crystal & functional & remark & result & experiment \\
\hline
BiGaO3(010) [Pcca] grown on Zn2PN3(100) [Cmc2_1] & r²SCAN+rVV10 with HSE06 band edges & - & VBO (BiGaO3 relative to Zn2PN3) -0.975 eV; CBO (BiGaO3 relative to Zn2PN3) -2.25 eV & - \\
InSe(0001) [P6_3/mmc] grown on Pb3O4(110) [Pbam] & r²SCAN+rVV10 with HSE06 band edges & - & VBO (InSe relative to Pb3O4) -0.0307 eV; CBO (InSe relative to Pb3O4) -0.651 eV & - \\
F-43m BeSe(110) on F-43m SiC(110) & r²SCAN+rVV10 with HSE06 band edges & - & VBO (BeSe relative to SiC) 0.834 eV; CBO (BeSe relative to SiC) 1.95 eV & - \\
KI(100) [Fm-3m] grown on Sr2Si(100) [Pnma] & r²SCAN+rVV10 with HSE06 band edges & - & VBO (KI relative to Sr2Si) -3.23 eV; CBO (KI relative to Sr2Si) 0.685 eV & - \\
CdS(110) [F-43m] grown on CaPtO3(110) [Cmcm] & r²SCAN+rVV10 with HSE06 band edges & - & VBO (CdS relative to CaPtO3) -0.843 eV; CBO (CdS relative to CaPtO3) -1.84 eV & - \\
Ga2O3(100) [C2/m] grown on AuI(001) [P4_2/ncm] & r²SCAN+rVV10 with HSE06 band edges & - & VBO (Ga2O3 relative to AuI) -2.89 eV; CBO (Ga2O3 relative to AuI) -0.819 eV & - \\
CaS(100) [Fm-3m] grown on RbLuS2(10-11) [R-3m], fit 3 & r²SCAN+rVV10 with HSE06 band edges & - & VBO (CaS relative to RbLuS2) 0.530 eV; CBO (CaS relative to RbLuS2) 0.693 eV & - \\
P2/c MgWO4(010) on P42/mnm SnO2(100), fit 2 & r²SCAN+rVV10 with HSE06 band edges & - & VBO (MgWO4 relative to SnO2) -0.138 eV; CBO (MgWO4 relative to SnO2) 1.82 eV & - \\
SrF2(110) [Fm-3m] grown on ZnGa2Te4(100) [I-4] & r²SCAN+rVV10 with HSE06 band edges & - & VBO (SrF2 relative to ZnGa2Te4) -3.10 eV; CBO (SrF2 relative to ZnGa2Te4) 4.43 eV & - \\
BeAl2O4(100) [Pnma] grown on LaAlO3(10-11) [R-3c] & r²SCAN+rVV10 with HSE06 band edges & - & VBO (BeAl2O4 relative to LaAlO3) 0.457 eV; CBO (BeAl2O4 relative to LaAlO3) 3.62 eV & - \\
P4/nmm SmSF(001) on F-43m GaAs(100), fit 2 & r²SCAN+rVV10 with HSE06 band edges & 4f levels left out & VBO (SmSF relative to GaAs) -2.25 eV; CBO (SmSF relative to GaAs) -1.51 eV & - \\
SrTiO3(100) [Pm-3m] grown on SrWO4(001) [I4_1/a] & r²SCAN+rVV10 with HSE06 band edges & - & VBO (SrTiO3 relative to SrWO4) 2.04 eV; CBO (SrTiO3 relative to SrWO4) -0.572 eV & - \\
NaCl(100) [Fm-3m] grown on Ca2Sn(001) [Pnma] & r²SCAN+rVV10 with HSE06 band edges & - & VBO (NaCl relative to Ca2Sn) -6.04 eV; CBO (NaCl relative to Ca2Sn) 0.268 eV & - \\
ZnCO3(10-14) [R-3c] grown on InBO3(10-14) [R-3c] & r²SCAN+rVV10 with HSE06 band edges & - & VBO (ZnCO3 relative to InBO3) 0.186 eV; CBO (ZnCO3 relative to InBO3) 1.27 eV & - \\
CuCl(110) [F-43m] grown on Si(110) [Fd-3m] & r²SCAN+rVV10 with HSE06 band edges & - & VBO (CuCl relative to Si) -0.532 eV; CBO (CuCl relative to Si) 0.716 eV & - \\
KF(100) [Fm-3m] grown on Si3N4(10-10) [P6_3/m] & r²SCAN+rVV10 with HSE06 band edges & - & VBO (KF relative to Si3N4) -3.81 eV; CBO (KF relative to Si3N4) -1.20 eV & - \\
SrCO3(001) [Pnma] grown on CdTe(110) [F-43m] & r²SCAN+rVV10 with HSE06 band edges & - & VBO (SrCO3 relative to CdTe) -1.22 eV; CBO (SrCO3 relative to CdTe) 3.89 eV & - \\
P42/mnm TiO2(100) on Fm-3m HoN(100) & r²SCAN+rVV10 with HSE06 band edges & 4f levels left out & VBO (TiO2 relative to HoN) -2.93 eV; CBO (TiO2 relative to HoN) -0.387 eV & - \\
Ba4Ta2O9(0001) [P6_3/m] grown on CaMg2N2(0001) [P-3m1] & r²SCAN+rVV10 with HSE06 band edges & - & VBO (Ba4Ta2O9 relative to CaMg2N2) -3.22 eV; CBO (Ba4Ta2O9 relative to CaMg2N2) -0.931 eV & - \\
RbAgO(110) [I4/mmm] grown on SnO2(101) [P4_2/mnm] & r²SCAN+rVV10 with HSE06 band edges & - & VBO (RbAgO relative to SnO2) 0.328 eV; CBO (RbAgO relative to SnO2) 0.356 eV & - \\
CdCl2(0001) [R-3m] grown on CuGaSe2(101) [I-42d] & r²SCAN+rVV10 with HSE06 band edges & - & VBO (CdCl2 relative to CuGaSe2) -3.26 eV; CBO (CdCl2 relative to CuGaSe2) 0.240 eV & - \\
Fm-3m NaCl(100) on I41/a SrWO4(001) & r²SCAN+rVV10 with HSE06 band edges & - & VBO (NaCl relative to SrWO4) 0.236 eV; CBO (NaCl relative to SrWO4) 0.972 eV & - \\
Si3Ge(112) [P-4m2] [diamond structure (110)] grown on Si(110) [Fd-3m] & r²SCAN+rVV10 with HSE06 band edges & - & VBO (Si3Ge relative to Si) 0.282 eV; CBO (Si3Ge relative to Si) -0.00888 eV & the interface of Si with Si0.75Ge0.25: valence band offset = 180 meV (Si0.75Ge0.25's edge is the higher, film, strained, on unstrained Si (y = 0), error 60 meV, in situ x-ray photoemission), conduction band offset = 20 meV (Si0.75Ge0.25's edge is the higher, film, SiGe compressively strained on unstrained Si, type II, heavily doped, uncertainty at least 60 meV, X-ray photoelectron spectroscopy) \\
Pnma NaMgF3(010) on Cmcm NaAlF4(010) & r²SCAN+rVV10 with HSE06 band edges & - & VBO (NaMgF3 relative to NaAlF4) 1.13 eV; CBO (NaMgF3 relative to NaAlF4) 1.45 eV & - \\
NaF(100) [Fm-3m] grown on K2PdCl4(001) [P4/mmm] & r²SCAN+rVV10 with HSE06 band edges & - & VBO (NaF relative to K2PdCl4) -2.30 eV; CBO (NaF relative to K2PdCl4) 3.49 eV & - \\
Pm-3m KZnF3(110) on I4mm BaSrTi2O6(100) [perovskite (110)], fit 2 & r²SCAN+rVV10 with HSE06 band edges & - & VBO (KZnF3 relative to BaSrTi2O6) -1.78 eV; CBO (KZnF3 relative to BaSrTi2O6) 1.30 eV & - \\
AlP(110) [F-43m] grown on LaAlO3(110) [Pm-3m], fit 2 & r²SCAN+rVV10 with HSE06 band edges & - & VBO (AlP relative to LaAlO3) 2.65 eV; CBO (AlP relative to LaAlO3) 0.0454 eV & - \\
Fm-3m NaF(100) on R-3m RbHoSe2(10-14) & r²SCAN+rVV10 with HSE06 band edges & 4f levels left out & VBO (NaF relative to RbHoSe2) -4.99 eV; CBO (NaF relative to RbHoSe2) 1.29 eV & - \\
NaCl(100) [Fm-3m] grown on PrOCl(001) [P4/nmm], fit 2 & r²SCAN+rVV10 with HSE06 band edges & 4f levels left out & VBO (NaCl relative to PrOCl) 0.404 eV; CBO (NaCl relative to PrOCl) 1.20 eV & - \\
F-43m GaAs(100) on Fm-3m AgBr(100) & r²SCAN+rVV10 with HSE06 band edges & - & VBO (GaAs relative to AgBr) 1.64 eV; CBO (GaAs relative to AgBr) 1.00 eV & - \\
AlN(10-10) [P6_3mc] grown on InVO4(011) [Cmcm] & r²SCAN+rVV10 with HSE06 band edges & - & VBO (AlN relative to InVO4) 0.305 eV; CBO (AlN relative to InVO4) 1.30 eV & - \\
Mg3NF3(100) [Pm-3m] grown on FeAs2(101) [Pnnm] & r²SCAN+rVV10 with HSE06 band edges & - & VBO (Mg3NF3 relative to FeAs2) -2.03 eV; CBO (Mg3NF3 relative to FeAs2) 2.13 eV & - \\